second intermediate in the aqueous cleavage of the Si-O bond of Si(OH)3-OH by H3PO4, 3 further explicit waters, etchant at 1 mol/L, associative path; at this point: adduct
functional: ωB97M-V/SMD//B3LYP-D4
bond order (Wiberg) of the Si–O linkage to the departing fragment: 0.31
intrinsic atomic orbital partial charge on the central silicon atom: 1.89 e
IAO partial charge of the leaving oxygen atom: -0.70 e